First-principles data

We ran DFT-r2SCAN on Li₂Cd₂Al (R3̄m) and found that its magnetization M is 0.00 Bohr magnetons per atom. We ran DFT-r2SCAN on RhAsS (P2₁3) and found that its magnetization M is 0.00 Bohr magnetons per atom.